DFT results

rhombohedral BaSbO3 in R-3 | DFT-r2SCAN | volume 15.3 Å³ per atom
Sn2OH2 in C2/m | vdW-DF | volume 20.7 Å³ per atom